DFT (r2SCAN) predicts that orthorhombic Zn2TaN3 in Imm2, no. 44 has a magnetic moment per atom of 0.00 μB per atom.
DD-RSH-CAM predicts that triclinic Mg4Ti3O10 in P-1, no. 2 has a calculated smallest vertical gap relative to the band gap E_g, both from DD-RSH-CAM of 0.15 eV.